compound  space group  case  theory  near-Fermi-level density of states (DOS, window half-width ≈ 0.2 eV) [states/eV per atom]
Pd$_5$SnSe$_2$  I4/mmm, No. 139  two-dimensional (2D) nanosheet, 2 layers  r2SCAN+D3(BJ)  0.448
TlInSe  -  (100) film, about 11 Å thick (on the ordered crystal's own axes)  v2-sregTM  0.136